the orthorhombic ordered TiGe1.5Si0.5 (001) surface (Pmma) (outermost layer Ge, subsurface Ti, pattern: 2 of 2 that end so) was studied in r²SCAN, where its direction-averaged surface stress (tensile positive) equals 2.0 N/m.
the hexagonal Al3NiY10 (0001) surface (P63/mmc) (outermost layer Y, subsurface 3 Y and, on the other side, outermost layer 3 Y, subsurface Y3NiAl3) was studied in r²SCAN, where its averaged surface energy E_surf equals 1.20 J/m² and its mean tensile surface stress averaged over in-plane directions equals 1.3 N/m.
the monoclinic ScVO8Se2 (011) surface (P21/c) (outermost layer a half-occupied layer of O, subsurface Se, O, O, a half-occupied layer of O and ScO) was studied in r²SCAN, where its displacement of surface oxygen atoms away from the middle of the slab equals -0.20 Å.
Within RPA+ on r2SCAN's orbitals, Cu migration by the interstitial mechanism in BN (hexagonal, charge 0, unpaired electrons: 1) (remark: The program warned of lost_moment; this method missed its lab check) is found to have a diffusion barrier in the (0 0 1) plane of 0.21 eV.
Within r²SCAN, the tetragonal Cr2BiCaO8 (101) surface (I-4m2) (outermost layer O, subsurface Cr, O and 2 O) is found to have an E_vac − EF of 5.71 eV.
Substitutional Sm on the Cd site (Sm_Cd) in cubic ordered Cd0.875Zn0.125Te (F-43m) (site 24g at 0.0 0.25 0.25) was studied in r2SCAN+rVV10 with HSE06 band edges (remark: 4f levels left out), where its transition level ε(+1/0) measured from the VBM equals 1.59 eV and its donor ionization energy (+1/0) equals 0.01 eV.
Within r2SCAN with HSE06 band edges, substitutional Si on the vanadium site (Si_V) in maricite-type VMgAgO4 (remark: further charges may be stable) is found to have a zero-phonon line energy E_ZPL for capture of an electron by the defect with charge 0 of 2.78 eV, a relaxation energy for electron capture in charge state 0 of 0.72 eV, a ⟨ħω⟩ (e⁻ capture, initial q = 0) of 64 meV, a S (Huang–Rhys, lower bound) for e⁻ capture at q = 0 of 11.3, a classical electron capture barrier for charge state 0 of 1.48 eV and a PL band maximum ħω_max for radiative capture of a CBM electron in charge state 0 of 2.06 eV.
Within r²SCAN, the (100) surface of NaPrTiO4 (P4/nmm) (ending in NaPrTiO4 over NaPrTiO4, from the bulk band edges) (remark: 4f levels left out) is found to have a VBM depth below vacuum of 5.14 eV.
Within r2SCAN+rVV10 with HSE06 band edges, Sb on Ge's site in BaAg2GeSe4 (I222) (in the growth that favours it most) is found to have a formation energy E_f of the defect with charge -1 for a Fermi level at the top of the valence band of 1.16 eV.
Within r²SCAN, the hexagonal Rh3Ni2La (10-10) surface (P6/mmm) (outermost layer LaRh, subsurface Ni) is found to have an E_vac − EF of 3.05 eV.
F_i diffusion in cubic Ni (Fm-3m) (fcc) was studied in r²SCAN, where its three-dimensional migration energy equals 0.83 eV.
Within r²SCAN, the orthorhombic GeB3 (010) surface (Imma) (outermost layer a half-occupied layer of Ge, subsurface Ge, from the bulk band edges) is found to have an E_vac − E_CBM of 3.61 eV.
The (10-1) surface of YP3O9 (P21/m) (ending in 2 O over 2 O) was studied in r²SCAN, where its energy of occupied surface states above the valence band maximum equals 1.60 eV, its energy separation of unfilled surface states below the conduction-band bottom equals 1.58 eV and its direction-averaged surface stress (tensile positive) equals -0.2 N/m.
Within r²SCAN, the tetragonal Ni2HoGe2 (001) surface (I4/mmm) (outermost layer Ge, subsurface 2 Ni and, on the other side, outermost layer Ho, subsurface Ge) is found to have an averaged surface energy E_surf of 1.52 J/m² and a mean tensile surface stress averaged over in-plane directions of 0.2 N/m.
Substitutional Ni on the Bi site (Ni_Bi) in monoclinic Bi2BaO4 (C2/m) (site 4i at 0.43 0 0.74) was studied in r2SCAN+rVV10 with HSE06 band edges, where its no. of unpaired e⁻ (charge +1) equals 2, its no. of unpaired e⁻ (charge 0) equals 1 and its no. of unpaired e⁻ (charge -1) equals 2.
A neutral P vacancy defect (Vac_P) in monoclinic MgSiAsP (Cc) (P-rich) was studied in r²SCAN, where its unrelaxed E_form equals 3.55 eV and its net moment change equals 1 μ_B.
the orthorhombic MnOHCl (001) surface (Pnma) (outermost layer H, subsurface Cl, from the bulk band edges) was studied in r2SCAN+U+rVV10, where its VBM depth below vacuum equals 5.63 eV.
Within HSE, a S–O defect pair (S_C–O_i) in 4H-SiC is found to have an association energy for (S_C–O_i)^{0} formed from S_C^{+2} + O_i^{-2} (positive = bound) of 2.06 eV.
Within HSE, F vacancy in PNF2 (Cmc21) (remark: further charges may be stable) is found to have a transition level ε(+1/0) measured from the VBM of 2.10 eV, a donor ionization energy (+1/0) of 5.56 eV, an acceptor ionization energy (0/-1) of 3.98 eV and a transition level ε(0/-1) measured down from the CBM of 3.68 eV.
Within r2SCAN+rVV10, a randomly substituted solid solution of Ge0.875Cu0.125Se (Pnma) (remark: The cell didn't keep the structure that is given, since its atoms moved up to 0.9 Å from their sites, so its values are those of a distorted form) is found to have a formation energy of -0.17 eV per atom.
The (10-14) surface of Sc2AsSe (R-3m) (ending in Sc2AsSe over Sc2AsSe) was studied in r²SCAN, where its E_vac − EF equals 3.29 eV.
A neutral Ge vacancy defect (Vac_Ge) in trigonal IrGe4 (P3121) (site 3b at 0.07 0 5/6, Ge-rich) was studied in r²SCAN, where its unrelaxed E_form equals 1.19 eV and its net moment change equals 0.0 μ_B.
Within HSE, the hexagonal FeLa3SiS7 (11-20) surface (P63) (outermost layer La, subsurface La and S, from the bulk band edges) is found to have an E_vac − E_CBM of 1.90 eV.
Cl on O's site next to Cu on Zn's site in wurtzite ZnO (P63mc) was studied in HSE, where its association energy for (Cl_O–Cu_Zn)^{+1} formed from Cl_O^{+1} + Cu_Zn^{0} (positive = bound) equals 0.34 eV and its association energy for (Cl_O–Cu_Zn)^{0} formed from Cl_O^{+1} + Cu_Zn^{0} + e⁻ (positive = bound) equals 0.81 eV.